Calculated properties

| crystal | method | remark | distance to the closest Ta atom at the energetically most favorable site [Å] | zad − z_top(clean) at the lowest-energy site [Å] | Bader charge in the ground-state adsorption site [e] | absolute value of the Hirshfeld-projected spin moment on the adatom, most stable site [μB] |
|---|---|---|---|---|---|---|
| single W adatom on the Ta(110) surface whose outermost layer is one-quarter Sb | r2SCAN+rVV10 | the adatom is metastable, as it's lower once it enters or rearranges the surface; the adatom is partly embedded, or the surface buckles under it; the added element's arrangement is assumed | 2.46 | 1.14 | -0.52 | 0.00 |